Calculated properties

[r2SCAN+rVV10] tetragonal K2HgSiTe4 [P4_2/mcm, no. 132], P-42m order with 0% unlike pairs: computed E_gap = 0.3 eV
[MGGAC] trigonal B5AlP5As [P3m1, no. 156], +1.5% uniaxial strain along [11-20]: computed E_gap = 0.3 eV
[mTASK] monoclinic Na2AlNiO4 [P2/m, no. 10] (remark: not the ground state; doubtful: so small a gap may close between the k-points): computed E_gap = 0.0 eV
[PBEsol+DMFT] tetragonal NiPtIr6 [P4/nmm, no. 129]: computed E_gap = 0.0 eV
[GW (G0W0@r2SCAN)] monoclinic Cd6S2Se3Te [Cm, no. 8], +0.8% biaxial strain in the (001) plane: computed E_gap = 1.3 eV
[PBEsol+DMFT] cubic Ni3Ga [Fm-3m, no. 225]: computed E_gap = 0.0 eV; vs experiment: Ni3Ga (Cu3Au type, Pm-3m): band gap = 0 eV (a metal, no gap)
[evGW0@r2SCAN] orthorhombic AlNbO4 [P2_12_12, no. 18], -0.5% biaxial strain in the (100) plane: computed E_gap = 4.1 eV
[HSE] Hf4ZrSe10, 2D sheet, +1.5% biaxial strain in its plane: computed E_gap = 1.6 eV